According to r2SCAN+rVV10, a surface W atom (bonded to 10 W, and to N and Ta of the adsorbate; 0.2 Å above the adsorbate-free surface's top heavy atom; one of 2 alike) beside intact adsorbed Ta(NMe2)5 on clean (110) surface of tungsten (at a coverage of 0.88/nm²) (remark: partly dissociated, with a bond stretched by over 18%; at best metastable, as a reacted form is lower) has a shortest bond length W-W of 2.71 Å, a longest bond length W-W of 3.26 Å, a bond length W-N (to the adsorbate) of 2.26 Å and a bond length W-Ta (to the adsorbate) of 2.93 Å.
According to DFT-PBEsol, Ba-substituted Pbca HfO₂ (antipolar orthorhombic), Ba/(all cations) = 6.25%, compensating O vacancy site fraction = 3.12% (coherent with the (111) plane of the polar phase at 0% biaxial strain, in its own most stable orientation, one SQS supercell (Hf₃₀Ba₂O₆₂)) (remark: not checked against measurements) has a shortest edge of the pseudocubic cell of 4.994 Å, a middle edge of the pseudocubic cell of 5.113 Å and a longest edge of the pseudocubic cell of 5.272 Å.
At the harmonic transition-state theory on optB88-vdW//rev-vdW-DF2 level, the reaction Al(CH3)3* → Al(CH3)2* + CH3* on Al-terminated θ-CuAl2(001) precovered with 1.1 iPr-amd per nm² (1.83 nm² cell, iPr-amd: N,N'-diisopropylacetamidinate) (remark: the same calculation in rev-vdW-DF2 missed its lab check on clean surfaces' barriers) shows a log10 of the forward rate constant in s⁻¹ (200 °C) of 8.0, a log10 of the forward rate constant in s⁻¹ (300 °C) of 8.7, a log10 of the forward rate constant in s⁻¹ (400 °C) of 9.2, a log10 of the backward rate constant in s⁻¹ (300 °C, per site at unit coverages) of 6.8 and a log10 of the reaction probability per collision from the gas (300 °C, if the layer doesn't block it) of -0.4.
At the HSE06 on r2SCAN geometries level, an O atom (bonded to 4 In at 2.13 to 2.29 Å) (the lower in coupling of 2 such) in amorphous In₂O₃ (quenched, defect-free, sample ID 7) (remark: such values missed their lab check; a learned potential made the glass) shows a quadrupole coupling C_Q of ¹⁷O of -2.02 MHz.
According to r2SCAN+rVV10, an O atom (in a molecule with no bond to the surface; bonded to H and C; accepting an H bond from N, donating an H bond to N) of intact adsorbed MeOH on amorphous Si₃N₄ bearing 4.3 NH₂ groups and 4.3 NH groups per square nanometer (at a coverage of 0.86/nm²) (remark: one small patch, and a learned potential made the glass; the surface is metastable, as it has a lower form) has a bond length O-H of 0.98 Å, a bond length O-C of 1.42 Å, a hydrogen-bond length from H to its acceptor (accepted from N) of 2.20 Å, a hydrogen-bond length from H to its acceptor (donated to N) of 1.95 Å and a height above the adsorbate-free surface's top heavy atom of -0.2 Å.
According to r2SCAN+rVV10 on r2SCAN geometries, interstitial Rh in amorphous MgSiO₃ (charge state 0, averaged over the lowest-energy site in each cell) (remark: not checked against measurements; a learned potential made the glass; the glass settled further in some cells) has a solution energy (against bulk Rh) of 3.10 eV and a solution energy (against a free Rh atom) of -2.69 eV.
At the G0W0@ωB97X-D3(BJ)//ωB97X-D3(BJ) level, gaseous IrCl3(NH2) (name: amidotrichloroiridium) (remark: not checked against measurements) shows a binding energy of occupied level 1 (counted from the highest, with levels of like energy grouped) of 9.8 eV, a binding energy of occupied level 2 (counted from the highest, with levels of like energy grouped) of 10.0 eV, a binding energy of occupied level 3 (counted from the highest, with levels of like energy grouped) of 10.3 eV, a binding energy of occupied level 4 (counted from the highest, with levels of like energy grouped) of 11.0 eV, a binding energy of occupied level 5 (counted from the highest, with levels of like energy grouped) of 11.3 eV and a binding energy of occupied level 6 (counted from the highest, with levels of like energy grouped) of 11.6 eV.
At the DFT (LDA) level, polar orthorhombic (Pca21) HfO2 with Sr on 6.25% of the cation sites and compensating vacancies on 3.12% of the O sites ((001) film at 0% biaxial strain, one quasi-random Hf30Sr2O62 cell, uniform polarization reversal through the tetragonal structure) (remark: the same calculation in r2SCAN+rVV10 missed its lab check; the tetragonal structure is distorted; real films switch at far lower fields) shows an intrinsic coercive field from the path's steepest slope (forward) of 13.0 MV/cm and an intrinsic coercive field from the path's steepest slope (backward) of 6.7 MV/cm.
At the HSE06 ΔSCF level, an O atom (bonded to 3 Al at 1.84 to 1.86 Å; 2.7 Å from the defect's centre; 5.0 Å into the amorphous Al2O3 from the interface at the Ga face (0001) of Al0.25Ga0.75N) at an O vacancy (charge +2; 3.6 Å into the amorphous Al2O3 from the interface at the Ga face (0001) of Al0.25Ga0.75N) in a stack of Al₀.₂₅Ga₀.₇₅N(0001) with an overlayer of Al₂O₃ (remark: atoms' shifts narrowly missed their lab check; one small model of the interface; the glass has partly ordered; includes a wider rearrangement of the stack) shows a core-level O 1s binding-energy shift (relative to the same atom without the defect) of 1.35 eV.
At the DFT-r2SCAN level, a free-standing wire, 0.43 nm across and running along [001], of TiSi₂ (titanium disilicide) [Fddd, #70] (bulk lattice parameters ordered a < b < c, periodic unit Ti₃Si₆ with 9 atoms) (remark: this method missed its lab check on elements' work functions; partly reconstructed from the ideal cut; magnetic here, unlike the bulk, perhaps spuriously; counted from a Fermi level inside its gap) shows a work function of 4.23 eV.
At the PBE0-D3(BJ)/SMD//B3LYP-D4 level, the transformation of HOCl plus SiH(SiH₃)(OSiH₃)₂ into HCl plus SiH(OSiH₃)₃ under aqueous conditions (non-ionized species at 1 mol·L⁻¹ in pure water, solvent not modeled explicitly) (remark: checked against only a few measurements) shows a Gibbs energy of reaction at 25 °C of -442.1 kJ/mol.
According to r2SCAN molecular dynamics, one impact of a neutral 50 eV Ar atom on bare Cu(111) slab (0° incidence along the surface normal, b = 1.39 Å and b = 1.43 Å for two top-layer Cu atoms, T_s = 0 K) (remark: one trajectory, not a mean) has a kinetic energy of the reflected Ar of 2.88 eV, a share of its energy that the reflected Ar keeps of 5.8 %, an exit angle of the reflected Ar (from the normal) of 4 degrees and a scattering angle of the reflected Ar (from its incident direction) of 176 degrees.
According to HSE06 on r2SCAN geometries, an In atom (bonded to 4 O at 2.06 to 2.14 Å) in amorphous mixed oxide of indium, gallium and zinc in the atomic proportions 2:3:1 (quenched, defect-free, sample ID 7) (remark: such values missed their lab check, which had only other elements; a learned potential made the glass) has a quadrupole coupling C_Q of ¹¹⁵In of -181 MHz.
At the r2SCAN+rVV10 level, GeH₄(ads) on freestanding ML-WS₂ (non-dissociative adsorption, θ = 0.72 nm⁻²) shows a deformation energy of the surface of 0.00 eV, a deformation energy of the adsorbate of 0.00 eV, an interaction energy of the deformed adsorbate and surface of -0.18 eV, a nonlocal dispersion term of the adsorption energy of -0.14 eV, a zero-point energy change on adsorption of 0.02 eV and a highest harmonic wavenumber of the adsorbate of 2164 cm-1.
At the r2SCAN+rVV10 level, an O atom (bonded to C; O-C 1.13 Å) of intact adsorbed Mo(CO)6 on adsorbate-free β-Ga₂O₃(010) (at a coverage of 0.73/nm²) (remark: the surface is metastable, as it has a lower form) shows a height above the adsorbate-free surface's top heavy atom of 4.6 Å.
At the DFT-r2SCAN level, WC (tungsten monocarbide) [P-6m2, #187] (WC-type crystal, [-1-123] shear loading on (11-22), cell otherwise free to relax) shows a distance between the W-C neighbours that the load stretches most (at 0% shear strain) of 2.199 Å, a distance between the W-C neighbours that the load stretches most (at 1.4% shear strain) of 2.198 Å, a distance between the W-C neighbours that the load stretches most (at 3.5% shear strain) of 2.198 Å, a distance between the W-C neighbours that the load stretches most (at 7% shear strain) of 2.201 Å, a distance between the W-C neighbours that the load stretches most (at 10.5% shear strain) of 2.210 Å and a distance between the W-C neighbours that the load stretches most (at 14% shear strain) of 2.223 Å.
According to rev-vdW-DF2, the reaction Zr(Cp)* → Zr* + (Cp)* on Al-terminated D023-ZrAl3(110) (remark: this method puts whole depositions too far uphill) has a reaction energy (each species adsorbed separately) of 1.97 eV.
According to PBEsol ΔSCF on r2SCAN+rVV10 geometries, a C atom (in a molecule with no bond to the surface; bonded to 3 C and Ru; one of 3 alike) of intact adsorbed (2,4-dimethylpentadienyl)(ethylcyclopentadienyl)ruthenium on hydroxyl-terminated α-Al₂O₃(0001) at a bridging OH coverage of 15.3 nm⁻² (at a coverage of 0.73/nm²) (remark: not checked against measurements) has a core-level C 1s binding-energy shift (relative to C bonded to 3 C and Ru in gaseous Ru(EtCp)(dmpd), a mean over 3 such atoms) of -0.82 eV.
According to HSE06 on r2SCAN geometries, heavily tellurium-doped BAs (F-43m, 1.1×10²¹ dopant atoms/cm³ on 3.12% of the arsenic sites) (neutral dopants in a periodic supercell, undoped r2SCAN lattice parameters, without SOC) (remark: not checked against measurements) has a Fermi level above the conduction band edge of 0.301 eV.
At the rev-vdW-DF2 level, Ir(CH₂CHCH₂)₃* + O* → Ir(CH₂CHCH₂)₂(CH₂CHCH)* + OH* on Ir(111) predosed to 5.0 O per nm² (surface cell area 1.61 nm²) (remark: the barrier may be too high, as the path starts above the reactants' lowest state) shows a C-H distance in the transition state (breaking bond) of 1.30 Å, a H-O distance in the transition state (forming bond) of 1.45 Å, a magnitude of the transition state's imaginary frequency (rigid slab) of 906 cm-1, a net Bader charge on the adsorbate in the transition state of -0.31 e and a zero-point correction to the forward barrier of -0.11 eV.
According to ωB97M-V/C-PCM//B3LYP-D4, the aqueous reaction H14F2Si10 (SMILES F[Si]1(F)[SiH]2[SiH2][SiH]3[SiH2][SiH]([SiH2]2)[SiH2][SiH]1[SiH2]3) + S(O)2(OH)(OOH) → H14F2OSi10 (SMILES F[Si]1(F)O[SiH]2[SiH2][SiH]3[SiH2][SiH]([SiH2]2)[SiH2][SiH]1[SiH2]3) + H2SO4 (non-ionized species at 1 mol·L⁻¹ in pure water, solvent not modeled explicitly) (remark: checked against only a few measurements) has a Gibbs energy of reaction at 25 °C of -542.4 kJ/mol.
According to DFT-r2SCAN, an In atom (bonded to 4 O at 2.00 to 2.10 Å) (the lower in coupling of 2 such) in amorphous mixed oxide of indium, gallium and zinc in the atomic proportions 2:1:2 (quenched, defect-free, sample ID 6) (remark: such values missed their lab check, which had only other elements; a learned potential made the glass) has a quadrupole coupling C_Q of ¹¹⁵In of -245 MHz and a field-gradient asymmetry η of 0.84.
According to G0W0@ωB97X-D3(BJ)//ωB97X-D3(BJ), gaseous MgCl(OiPr) (name: chloro(isopropoxo)magnesium) (remark: not checked against measurements) has a binding energy of occupied level 14 (counted from the highest, with levels of like energy grouped) of 29.7 eV.
At the PBE0-D3(BJ)//ωB97X-D3(BJ) level, the gas-phase dissociative electron attachment e⁻ + Ga(NH2)(NHtBu)2 → Ga(NH2)(NHtBu)⁻ + NHtBu (remark: not checked against measurements) shows a thermochemical threshold energy at 0 K of 1.95 eV.
According to DD-r2SCAN, C on O's site in MgO [Fm-3m] (net spin 2 μB at charge +2 and 3 μB at charge +1) (remark: one charge is never the lowest (negative U); such values missed their lab check) has a vertical emission energy if radiative (electron capture at charge +2) of 1.25 eV and a vertical photoionization energy (hole release from charge +2) of 7.37 eV.
According to harmonic transition-state theory on optB88-vdW//rev-vdW-DF2, the dissociation of adsorbed Ti(CH₃)₂ into adsorbed Ti(CH₂)(CH₃) and H on the Si/Ti-terminated Ti₅Si₃(0001) surface (remark: the same calculation in rev-vdW-DF2 missed its lab check on barriers; the program warned about an electronic state) has a log10 of the forward rate constant in s⁻¹ (200 °C) of 6.6, a log10 of the forward rate constant in s⁻¹ (300 °C) of 7.7, a log10 of the forward rate constant in s⁻¹ (400 °C) of 8.5 and a log10 of the backward rate constant in s⁻¹ (300 °C, per site at unit coverages) of -0.1.
According to PBEsol on r2SCAN+rVV10 geometries, a free-standing (112) film of 8 cation layers cut from tetragonal (P42/nmc) HfO2 (indexed on a 3.6 × 3.6 × 5.2 Å cell, with 1 × (3 O replaced by 2 N) on each face per 36 Å² cell) (remark: not checked against measurements; it may have no barrier to the lower form; only metastable) has a surface energy (mean of both faces, relative to the crystal and free NH3 and H2O at 0 K) of 3.4 J/m².
According to DFT-r2SCAN, vacancy-assisted diffusion of substitutional selenium on phosphorus sites in GaP (gallium monophosphide) (path: the lowest for long-range travel, charge -2) (remark: not checked against measurements) has a migration barrier of 3.07 eV.
According to PBEsol on HSE06 geometries, Al on Ga's site next to Fe on Ga's site in wurtzite GaN [P63mc] (charge 0, spin 5/2, about C1 symmetry, nucleus: Fe with 4 N at 1.96 to 1.97 Å, part of the defect and with the most spin) has a net spin on the atom (in its Voronoi cell) of 3.830 electrons.
At the DFT-r2SCAN level, an H atom (neighbours Zn at 1.68 Å (which has 3 O), In at 1.87 Å (4 O); nearest O at 2.56 and 2.61 Å) at an O vacancy holding one H (charge -1; as H on metal; the missing O was bonded to 2 In, 1 Ga and 1 Zn; nearest metals In at 1.7 Å, Ga at 1.8 Å, Zn at 2.3 Å, In at 2.5 Å and Zn at 3.8 Å) in amorphous In-Ga-Zn oxide (In:Ga:Zn = 4:1:1) (remark: such values missed their lab check, which had only other elements; a learned potential made the glass; metals trap two of the electrons, and in HSE06 such forms are almost never as stable as charge +1) shows a quadrupole coupling C_Q of ²H of 0.084 MHz and a field-gradient asymmetry η of 0.05.
At the r2SCAN+rVV10 level, Al/V co-doped tetragonal HfO₂ (P42/nmc) with 3.12% Al and 3.12% V on the cation sites (0 GPa, Hf₃₀AlVO₆₄ quasirandom supercell, single configuration) (remark: the tetragonal cell is distorted, and is tetragonal only on average) shows a mean bond length of Al of 1.855 Å.
According to HSE06-D3(BJ)//r2SCAN+rVV10, the etch step Cl2(g) → Cl (on the site's neighbour Si) + Cl (on the site's own Si), with the surface's Si-Si parted (the first reaction of Cl2 near the Si-Si back bond of (*O)(*Si)(*SiCl)SiCl; O inserted in one of its back bonds) on Si(100)-2×1 with the dangling bond of every dimer atom saturated by one Cl (1.18 nm² surface cell) (remark: r2SCAN+rVV10 missed its lab check on barriers; another bond may react more easily) has an activation barrier (from the adsorbed state) of 0.77 eV, a transition-state energy (relative to the separated reactants) of 0.56 eV, a reverse barrier of 2.84 eV and an overall barrier (largest rise from any state to a later one) of 0.77 eV.